Formula, Space group, Functional, Calculated E_gap [eV]
La4Ti3O9S3, #129, r2SCANh, 1.97